r2SCAN ΔSCF on r2SCAN+rVV10 geometries predicts that a surface F atom (bonded to 2 Al; 0.1 Å above the adsorbate-free surface's top heavy atom) beside reacted MoF6 (turned into F6MoO (with O from the slab, on Al)) on F-terminated amorphous Al₂O₃ (7.2 F nm⁻²) (at a coverage of 0.90/nm²) (remark: its lab check passed, but had no case like this; one small patch, and a learned potential made the glass; the surface is metastable, as it has a lower form; other products may be lower) has a BE(F 1s) relative to E_vac of the surface prior to adsorption (single-line experimental calibration) of 692.54 eV.
r2SCAN ΔSCF on r2SCAN+rVV10 geometries predicts that an F atom (in F4Mo; bonded to Mo, and to Si of the surface) of reacted MoF6 (split into F4Mo (on Co and Si) and 2 × F (on Si)) on adsorbate-free (111) surface of CoSi₂ with Si/Co/Si as its top three atomic layers (at a coverage of 0.91/nm²) (remark: its lab check passed, but had no case like this; other products may be lower) has a F 1s binding energy (referenced to the Fermi level, calibrated to one measured line) of 685.59 eV.
PBEsol ΔSCF on r2SCAN+rVV10 geometries predicts that a surface F atom (bonded to Si, and to Hf of the adsorbate; level with the adsorbate-free surface's top heavy atom) beside intact adsorbed HfCl4 on α-cristobalite SiO₂(101) at a surface fluorine coverage of 4.9 nm⁻² (at a coverage of 0.61/nm²) (remark: its lab check passed, but had no case like this) has a BE(F 1s) relative to E_vac of the surface prior to adsorption (single-line experimental calibration) of 693.54 eV.
r2SCAN ΔSCF on r2SCAN+rVV10 geometries predicts that an F atom (in F5Mo; bonded to Mo, and to Ti of the surface; F-Mo 2.21 Å, F-surface Ti 1.92 Å) of reacted MoF6 (split into F5MoO (with O from the slab, on Ti) and F (on Ti)) on hydroxylated (001) face of anatase-phase TiO₂ bearing 4.7 terminal OH groups per square nanometer (at a coverage of 0.78/nm²) (remark: its lab check passed, but had no case like this; the real surface's full reconstruction is left out; other products may be lower) has a BE(F 1s) relative to E_vac of the surface prior to adsorption (single-line experimental calibration) of 690.80 eV.